Computed values

HfZrPb$_{2}$O$_{6}$ in P4mm, tetragonal | DFT (PBEsol) | density 9.099 g/cm³ | mean distance to the nearest neighbour 2.129 Å | lattice constant a 5.811 Å | lattice constant c 4.216 Å | mean distance from the Hf site to its 5 nearest neighbours 2.050 Å